Ta3W [Immm] / PBEsol + spin-orbit coupling / high-energy cut-off of the phonon spectrum: 24 meV
BaZnSn [P63/mmc] / PBEsol + spin-orbit coupling / high-energy cut-off of the phonon spectrum: 22 meV
Sr2Ni3CuSi2 [P3m1] / r²SCAN / high-energy cut-off of the phonon spectrum: 47 meV
Ba4Nb3O10 [I4/mmm] / r²SCAN / high-energy cut-off of the phonon spectrum: 82 meV
La3Mg3In8 [Immm] / r²SCAN / high-energy cut-off of the phonon spectrum: 30 meV
V2WMo2 [R-3m] / PBEsol + spin-orbit coupling / high-energy cut-off of the phonon spectrum: 38 meV
MgAl2Si2 [P-3m1] / r²SCAN / high-energy cut-off of the phonon spectrum: 51 meV
half-Heusler NiZnSb / PBEsol + spin-orbit coupling / high-energy cut-off of the phonon spectrum: 28 meV
LaNi2In2 [C2/m] / r²SCAN / high-energy cut-off of the phonon spectrum: 28 meV
Cu7Ag [Fm-3m] / r²SCAN / high-energy cut-off of the phonon spectrum: 33 meV
RhB [P63/mmc] / r²SCAN / high-energy cut-off of the phonon spectrum: 83 meV
zircon-type ScVO4, hole transport / PBEsol on HSE06 bands / high-energy cut-off of the phonon spectrum: 122 meV